Simulation summary

| crystal | symmetry | theory | length of lattice vector a [angstrom] | length of lattice vector c [angstrom] | density [g/cm^3] | average distance from each atom to its closest neighbor [angstrom] | minimum first-shell distance around W [angstrom] | longest W–neighbour distance in the first coordination sphere [angstrom] |
|---|---|---|---|---|---|---|---|---|
| W4Mo | R-3m | DFT-PBEsol | 4.453 | 13.64 | 17.68 | 2.727 | 2.727 | 2.732 |